amorphous ternary oxide containing indium and gallium in a mole ratio of 2 to 1, O atom (bonded to 4 In; 3.36 Å from the defect) at interstitial H (charge +1; as a hydroxyl; nearest metals Ga at 2.4 Å, In at 2.6 Å, Ga at 2.7 Å, In at 2.7 Å and Ga at 2.8 Å) by r2SCAN meta-GGA (remark: not checked against measurements; a learned potential made the glass; without the cell's charged background, about 0.2 eV higher per unit of positive charge; with the core hole its sign may differ) -> initial-state O 1s core-level binding energy shift relative to the O average in the defect-free film 0.07 eV, defect-induced initial-state shift in the O 1s binding energy of the same atom 0.07 eV
monoclinic HfO2 in P21/c, Tc on Hf's site, charge 0, spin 3/2, about C1 symmetry, nucleus: O with 1 Tc at 1.93 Å and 2 Hf at 2.06 to 2.16 Å, 1.93 Å from the atom with the most spin by r2SCAN on HSE06 geometries (remark: in a test radical the isotropic part was over 25% off the all-electron value) -> ¹⁷O hyperfine coupling (A<sub>xx</sub> + A<sub>yy</sub> + A<sub>zz</sub>)/3 -4.97 MHz, anisotropic ¹⁷O hyperfine coupling constant b (A∥ = a + 2b) 3.46 MHz
zinc-blende GaAs in F-43m, interstitial Fe, net spin 4 μB at charge +2 and 3 μB at charge +1, in a metastable form at charge +2 by r2SCAN meta-GGA (remark: one charge would lose its carrier to a band; from an extrapolated curve; such values missed their lab check) -> energy released on relaxing charge state +2 from the equilibrium geometry of charge state +1 to its own 0.12 eV, Huang–Rhys factor in charge state +2, starting from the geometry of charge state +1 11
wurtzite AlN in P63mc, Re on Al's site, net spin 5 μB at charge -1 and 4 μB at charge -2, in a metastable form at charge -2 by DD-r2SCAN -> (-1/-2) defect level above the top of the valence band 5.74 eV, (-1/-2) defect level below the bottom of the conduction band 0.91 eV
4H-CSi, Mg<sub>Si</sub>–P<sub>C</sub> complex, 4H, q = 0, Cs (nearly C_3v) by r2SCAN meta-GGA -> mean Mg–C distance (defect Mg to 2 C neighbours) 2.027 Å, total spin magnetic moment 1 μB
β-Si<sub>3</sub>N<sub>4</sub>(0001) with 6.0 NH<sub>2</sub>/nm² and 6.0 NH/nm², band of the symmetric N-H stretch of weakly hydrogen-bonded NH2 bonded to Hf and Si (one mode per cell) at the reacting site after the step N-H* + HfCl4 → N-HfCl3* + HCl, simulation cell of 1.5 nm² by r2SCAN+rVV10 (remark: such values missed their lab check in r2SCAN+rVV10; the product may have lower forms; rough for a hydrogen-bonded group) -> anharmonic vibrational frequency in the Morse approximation 3295 1/cm
amorphous Ga-Zn oxide (Ga:Zn = 1:5), O atom (bonded to 4 Zn; 3.74 Å from the defect) at an O vacancy (charge +2; the missing O was bonded to 4 Zn; nearest metals Zn at 1.6 Å, Zn at 1.9 Å, Zn at 2.2 Å, Zn at 2.5 Å and Zn at 3.1 Å) by r2SCAN meta-GGA (remark: not checked against measurements; a learned potential made the glass; includes a lasting rearrangement of the glass; without the cell's charged background, about 0.2 eV higher per unit of positive charge; with the core hole its sign may differ) -> initial-state O 1s core-level binding energy shift relative to the O average in the defect-free film -0.22 eV, defect-induced initial-state shift in the O 1s binding energy of the same atom -0.29 eV
ZB AsIn, point defect W<sub>In</sub>, net charge: +1, unpaired electrons: 2, free-carrier scattering omitted by HSE06 (partly with r2SCAN force constants) + T-matrix and Boltzmann transport (remark: the same calculation in r2SCAN missed its lab check on dopants that give free carriers; the defect's scattering is probably a little low; leaves out scattering by the defect's spin or reorientation) -> defect density required to reduce the lattice thermal conductivity by 10% at 300 K 2.6e+19 cm⁻³, defect density required to reduce the lattice thermal conductivity by 50% at 300 K 3.8e+20 cm⁻³
gaseous Mg(thd), name: (2,2,6,6-tetramethyl-3,5-heptanedionato)magnesium by G0W0@ωB97X-D3(BJ)//ωB97X-D3(BJ) (remark: not checked against measurements) -> binding energy of occupied level 25 counted down from the HOMO, degenerate levels counted once 25.8 eV, binding energy of occupied level 26 counted down from the HOMO, degenerate levels counted once 31.3 eV
wurtzite GaN, Ca<sub>Ga</sub>–Mn<sub>Ga</sub> complex, total spin moment of 2 μB in the +1 charge state and 3 μB in the 0 charge state by DD-r2SCAN (remark: such barriers missed their lab check, and real ones can be far lower) -> non-radiative electron-capture barrier by Marcus theory, starting from charge state +1 1.43 eV, classical hole-capture energy barrier from the crossing of the configuration-coordinate curves, initial charge 0 0.08 eV, Marcus-theory energy barrier to hole capture, initial charge 0 0.03 eV
clean (100) surface of TiN, C atom (bonded to 3 H and O; one of 3 alike) of intact adsorbed Si(nPr)(OMe)3, at a coverage of 0.56/nm² by RPBE ΔSCF on r2SCAN+rVV10 geometries (remark: not checked against measurements; the hole is probably overscreened in this small cell) -> core-level C 1s binding-energy shift (relative to C bonded to 3 H and O in gaseous Si(nPr)(OMe)3, a mean over 3 such atoms, after adding the adsorbate-free surface's work function) -2.02 eV
unsupported 6-cation-layer (111) slab cleaved from ferroelectric o-ZrO<sub>2</sub> (Pca21), polar axis c, 1 OH⁻ on the positive face and 1 H⁺ on the negative face, with 1 Sr for Zr and 1 O vacancy per 46 Å² cell, dopants in the outermost cation layer at the positive face by r2SCAN+rVV10 (remark: not checked against measurements; includes a lasting rearrangement of the host; sensitive to the arrangement of H; the k-mesh can miss a band edge) -> ionization potential (IP) on the positive-polarization side 5.91 eV, IP (P⁻ surface) 6.30 eV, χ (P⁺ surface) 1.62 eV, χ (P⁻ surface) 2.01 eV, calculated VBM–CBM gap (counting any surface states) 4.29 eV
Ba- and W-codoped o-Hf<sub>0.5</sub>Zr<sub>0.5</sub>O<sub>2</sub> (Pca2₁), Ba at 6.25% and W at 6.25% of the cation sublattice, zero pressure, one Hf<sub>14</sub>Zr<sub>14</sub>Ba<sub>2</sub>W<sub>2</sub>O<sub>64</sub> SQS by r2SCAN+rVV10 -> average Born effective charge of Ba 2.91 e, average Born effective charge of Hf 5.28 e, average Born effective charge of Zr 5.37 e, average Born effective charge of W 6.71 e, average Born effective charge of O -2.63 e
Ta on Nb's site in amorphous Ni60Nb40, mean over sites by RPBE on r2SCAN geometries (remark: not checked against measurements; a learned potential made the glass; only 2 sites gave a value; sites were chosen for an easy hop of the host's atom) -> vacancy binding energy, E<sub>b</sub>, with a neighbouring Nb vacancy (positive if attractive) 0.00 eV, vacancy-mediated migration barrier into an adjacent Nb vacancy 0.95 eV
aqueous hydrolysis of the silicon–nitrogen bond by H2O in silicon nitride modeled as the SiF<sub>3</sub>-NHSiH<sub>3</sub> cluster, neat H₂O, associative path, 4 added explicit H₂O by ωB97M-V/C-PCM//B3LYP-D4 (remark: this method missed its lab check; the change with temperature is unreliable; rough, as its top isn't a saddle; ωB97M-V's Si-N barriers are far below those from measured etch rates) -> common logarithm of the transition-state theory (TST) rate per bond per second in pure water at 80 °C 6.9, common logarithm of the transition-state theory (TST) rate per bond per second in pure water at 160 °C 6.4
parallel bilayer of GaSe-type GaTe in AbbA BccB stacking, stacking order: bottom → top, anions: uppercase by r2SCAN+rVV10 (remark: not checked against measurements) -> valence-band maximum (VBM) energy referenced to the upper vacuum level, at a fraction 0.12 of the path from Γ to K -5.156 eV, VBM weight on layer 1 from the bottom 48 %, VBM weight on layer 2 from the bottom 52 %, vacuum-aligned CBM at M (top-side vacuum reference) -3.889 eV, contribution of layer 1 from the bottom to the conduction band minimum 68 %, contribution of layer 2 from the bottom to the conduction band minimum 32 %
amorphous ternary oxide containing indium and zinc in a mole ratio of 2 to 1, O atom (bonded to 4 In; to 3 In without the defect; 3.73 Å from the defect) at interstitial H (charge -1; as H on metal; nearest metals In at 1.8 Å, In at 1.9 Å, Zn at 2.6 Å, In at 3.2 Å and Zn at 3.5 Å) by r2SCAN meta-GGA (remark: not checked against measurements; a learned potential made the glass; usually not the lowest form at this charge; without the cell's charged background, about 0.2 eV higher per unit of positive charge; with the core hole its sign may differ) -> initial-state O 1s core-level binding energy shift relative to the O average in the defect-free film -0.05 eV, defect-induced initial-state shift in the O 1s binding energy of the same atom 0.18 eV
amorphous mixed oxide of indium, gallium and zinc in the atomic proportions 1:4:1, Ga atom (bonded to 5 O; 3.61 Å from the defect) at interstitial H (charge -1; as a hydroxyl; nearest metals Ga at 2.5 Å, Ga at 2.6 Å, In at 2.8 Å, Ga at 2.8 Å and Ga at 3.6 Å) by r2SCAN meta-GGA (remark: such values missed their lab check; a learned potential made the glass; metals trap two of the electrons, and in HSE06 such forms are almost never as stable as charge +1) -> ⁷¹Ga QCC (C_Q) 19.3 MHz, electric field gradient asymmetry parameter 0.18
CH<sub>3</sub>CO* fragmentation step giving CH<sub>3</sub>* + CO* on an Rh(100) slab by harmonic transition-state theory on optB88-vdW//rev-vdW-DF2 (remark: the same calculation in rev-vdW-DF2 missed its lab check on barriers) -> log10 k<sub>f</sub>(200 °C) in s⁻¹ 2.2, log10 k<sub>f</sub>(300 °C) in s⁻¹ 4.2, log10 k<sub>f</sub>(400 °C) in s⁻¹ 5.6, log10 k<sub>b</sub> (s⁻¹ per site, unit coverages) at 300 °C 0.6
antiparallel bilayer of GaSe-type InS on ZrSe2 sliding from AbC AccA to AbC BaaB stacking, anion positions in capital letters, lowest plane first, strained to remove the lattice mismatch by rev-vdW-DF2 (remark: not checked against measurements; sensitive to the choice of valence shells) -> interlayer binding energy (in AbC AccA stacking) 17.49 meV/Å², E<sub>barrier</sub> for interlayer sliding out of AbC AccA stacking 22.14 meV per unit cell, areal sliding barrier from AbC AccA stacking 1.750 meV Å⁻², sliding barrier height leaving AbC BaaB stacking 8.87 meV per unit cell, interlayer shear strength (τ<sub>max</sub>) starting from AbC AccA stacking 347 MPa
alpha-quartz SiO2 in P3221, S on O's site next to interstitial Li, net spin 0 μB at charge +1 and 1 μB at charge 0 by HSE06 hybrid DFT (remark: a lower electronic state was found; one charge is never the lowest (negative U); the pair isn't bound at some charges; from an extrapolated curve; such values missed their lab check) -> energy released on relaxing charge state 0 from the equilibrium geometry of charge state +1 to its own 3.11 eV
Ru(10-10) with 1.1 Br/nm² on the terrace, etch step *Ru + *Br → RuBr(g) (the Ru is an adatom, and takes Br from the terrace), cell area 0.92 nm² by rev-vdW-DF2//r2SCAN+rVV10 (remark: not checked against measurements; another form of the site takes a further ligand with no barrier; its electronic state is in doubt; r2SCAN+rVV10's magnetism here may be an artefact) -> energy of reaction to the adsorbed products, desorption energy not included -0.07 eV
HfO<sub>4</sub>Si in I4<sub>1</sub>/amd, palladium hopping between interstitial positions, path: the lowest for long-range travel along one line, charge 0 by r2SCAN meta-GGA (remark: not checked against measurements) -> E<sub>mig</sub> 0.10 eV, activation volume for migration (positive when the barrier increases with pressure) -0.4 Å3, strain derivative of the migration barrier for biaxial strain in the (001) plane (tensile positive) 0 meV/%, slope of the hopping barrier versus tensile strain for uniaxial loading along [100] 0 meV/%
amorphous Si<sub>30</sub>B<sub>8</sub>O<sub>72</sub> (borosilicate glass, 4 B : 15 Si), one NH3 molecule by transition-state theory on r2SCAN on r2SCAN+rVV10 geometries (remark: not checked against measurements; the glass is a bond-switching model; uncertain by an order of magnitude or more; a real film may be far more permeable; in some cells a lower path may be missing) -> log10 P (P in mol m⁻¹ s⁻¹ Pa⁻¹, dilute gas, 200 °C, median of 5 cells) -25.1, log10 P (P in mol m⁻¹ s⁻¹ Pa⁻¹, dilute gas, 400 °C, median of 5 cells) -22.2, log10 P (P in mol m⁻¹ s⁻¹ Pa⁻¹, dilute gas, 900 °C, median of 5 cells) -19.2